DFT results

Within r2SCAN+rVV10, a Si atom (in Cl5Si2; bonded to 2 Cl and Si, and to Ge of the surface) of the adsorbed product of the step Ge-H* + Si2Cl6 → Ge-Si(SiCl3)Cl2* + HCl (SiCl3 = trichlorosilyl) on 2×1-reconstructed Ge(100) slab with both atoms of every dimer singly H-terminated (coverage 0.78 per nm²) (remark: the product may have lower forms) is found to have a r(Si-Cl) of 2.06 angstrom, a bond distance R(Si–Si) of 2.33 angstrom, a bond length between adsorbate Si and surface Ge of 2.38 angstrom and a vertical distance above the highest heavy atom of the adsorbate-free surface of 2.0 angstrom.